Calculated properties

RuO$_{4}$ (ruthenium(VIII) oxide) in No. 15, (001) biaxial strain, ε = +2% by r2SCAN+D3(BJ) => electron band mass 2.32 m₀
InGeP in No. 156 by r2SCAN => electron band mass 0.03 m₀
LiH$_{3}$NBr in No. 4, in the unit cell of LiH$_{3}$NI by rev-vdW-DF2 => electron band mass 0.47 m₀
Si3GeO8 in I-42m by r2SCAN+rVV10 => electron band mass 0.50 m₀
LiRhSe$_{2}$ in No. 164 by PBEsol (remark: doubtful) => electron band mass 0.25 m₀
C$_{32}$H$_{34}$N$_{2}$O$_{2}$Te$_{2}$ in No. 2 by r2SCAN+rVV10 => electron band mass 2.50 m₀
BaNiTe2O8 in R-3 by PBEsol (remark: doubtful: the gap is so narrow that the bands may be inverted) => electron band mass 0.43 m₀
YGaI$_{2}$Cl$_{2}$ in No. 2, (001) biaxial strain, ε = +1% by r2SCAN (remark: doubtful) => electron band mass 1.35 m₀
Zn$_{7}$S$_{3}$Se$_{4}$ in No. 44, (001) biaxial strain, ε = -0.5% by PBEsol => electron band mass 0.12 m₀
CdB$_{2}$GeO$_{6}$ in No. 148 by r2SCAN => electron band mass 0.48 m₀
Cu3AgTiTe4 in I222 by PBEsol => electron band mass 0.80 m₀
C$_{28}$H$_{22}$O$_{2}$S$_{4}$ in No. 14, P = 2 GPa by SCC-DFTB+LJ (tight binding) => electron band mass 3.67 m₀
rock-salt strontia by rMGGAC => electron band mass 0.51 m₀; vs observed: electron mass = 0.77 m_e (polaron, Hall mobility)
Li$_{2}$MgSnS$_{4}$ in No. 7 by r2SCAN+rVV10 => electron band mass 0.47 m₀
Li$_{5}$SbO$_{5}$ in No. 12, in the unit cell of Li$_{5}$BiO$_{5}$ by LDA => electron band mass 0.53 m₀
post-aragonite SrCO3 in Pmmn by HSE06 (remark: doubtful) => electron band mass 1.85 m₀
SrB$_{2}$S$_{4}$ in No. 148 by r2SCAN => electron band mass 1.35 m₀
Nb9AsO25 in P4/n, -1.5% uniaxial strain along [110] by r2SCAN => electron band mass 1.02 m₀
Rb2BaSiSe4 in I-42m by rSCAN => electron band mass 0.33 m₀
C$_{8}$H$_{10}$N$_{2}$ in No. 14 by LDA => electron band mass 1.61 m₀
Y$_{2}$MnS$_{4}$ in No. 227, +2% strain applied along the [001] axis by rSCAN => electron band mass 0.29 m₀
Al$_{6}$Te$_{2}$Se$_{3}$S in No. 156, (0001) biaxial strain, ε = +2% by r2SCAN+D3(BJ) => electron band mass 0.43 m₀
monoclinic lead manganese tungstate in P2₁/c by r2SCAN (remark: not the ground state) => electron band mass 0.80 m₀
Cs3SO4F in P-43m by PBEsol => electron band mass 0.45 m₀